Computed values

[PBE0-D3(BJ)//ωB97X-D3(BJ)] the gas-phase dissociative electron attachment e⁻ + BMe2(NiPr2) → BMe(NiPr2) + CH3⁻ (remark: not checked against measurements): thermochemical reaction threshold ΔE(0 K) = 4.15 eV
[r2SCAN+rVV10] hydroxylated monoclinic HfO2(-111) surface bearing 2.3 terminal OH and 2.3 bridging OH per nm², reaction O-H* + GaMe3 → O-GaMe2* + CH4 (first ligand exchange), calculated in a cell of 1.31 square nanometers (remark: other bonds change too; charges from the smooth valence density): transition-state Bader charge of the reacting hydrogen atom = 0.49 e, transition-state Bader charge of the reacting gallium atom = 1.43 e, transition-state Bader charge of the reacting carbon atom = -0.45 e
[harmonic transition-state theory on r2SCAN+rVV10//rev-vdW-DF2] HCN(ads) → CH(ads) + N(ads) on NbSi2(10-12) (Si termination, Si precoverage 3.9 nm⁻²), 1.53 nm² of surface per periodic cell (remark: the same calculation in rev-vdW-DF2 missed its lab check on clean surfaces' barriers; the search may have missed a lower arrangement of the layer): log₁₀ of the forward rate constant kf (s⁻¹) at 200 °C = 1.8, log₁₀ of the forward rate constant kf (s⁻¹) at 300 °C = 3.9, log₁₀ of the forward rate constant kf (s⁻¹) at 400 °C = 5.3, log10 of the reactive sticking coefficient at 300 °C = -0.1
[r²SCAN] gallium arsenide (GaAs), substitutional N on the As site complexed with substitutional S on the As site, charge state +1: Bader charge on a single Ga atom at 1.3 Å from the defect centre = 0.95 e, avg. Bader charge (2 Ga sites, 2.9 Å from defect center) = 0.87 e, avg. Bader charge (2 Ga sites, 3.2 Å from defect center) = 0.75 e, avg. Bader charge (2 As sites, 3.3 Å from defect center) = -0.67 e, avg. Bader charge (2 As sites, 3.4 Å from defect center) = -0.66 e, Bader charge on a single Ga atom at 3.9 Å from the defect centre = 0.85 e
[RPBE] diffusion of W along the Ru(0001)–TiN(111) coincidence boundary, TiN being N-terminated, lattices matched 16:13 by surface cells, in-plane rotation 13.9°, TiN lattice strained to fit by 0.3% and 0.3% (remark: the same calculation in r2SCAN missed its lab check; an idealized interface): W–V pair migration energy along [2-1-10] (Ru sites) = 2.58 eV, W–V pair migration energy along [01-10] (Ru sites) = 2.58 eV
[r2SCAN on HSE06 geometries] α-alumina, substitutional Ga on the Al site complexed with substitutional Si on the Al site, charge 0, spin 1/2, about C3 symmetry, nucleus: Ga with 3 O at 1.96 Å, part of the defect and with the most spin (remark: this charge is never the stable one; the isotropic part lacks core polarization; in a test radical the isotropic part was over 25% off the all-electron value): ⁶⁹Ga isotropic hyperfine coupling = 8888 MHz, dipolar hyperfine coupling T(⁶⁹Ga) (A∥ = A_iso + 2T) = 6.62 MHz
[r2SCAN+rVV10] non-crystalline Al3O3N, reaction Al-N + HCl → Al-Cl + H-N of one molecule with one Al-N bond, single typical site, bond length 1.84 Å, target Al coordination: 1 O and 3 N, leaving N coordination: 4 Al, angles to the bond at N: 102°, 107°, 118° (remark: a learned potential made the glass; the molecule falls apart with no barrier; the attacked bond doesn't fully break): calculated Γ–Γ gap of the periodic cell in the product configuration = 4.06 eV
[HSE06] monoclinic zirconia in P21/c, substitutional Cr on the Zr site, charge -2, spin 2, about C1 symmetry, nucleus: O with 1 Cr at 2.12 Å and 3 Zr at 2.14 to 2.25 Å, 2.12 Å from the atom with the most spin: principal component of A(¹⁷O) with the smallest absolute value = -0.11 MHz, oxygen-17 hyperfine interaction tensor eigenvalue with the middle absolute value = 1.27 MHz, largest-magnitude principal value of the ¹⁷O hyperfine tensor = 2.11 MHz, core spin-polarisation contribution to A_iso(¹⁷O) = -0.11 MHz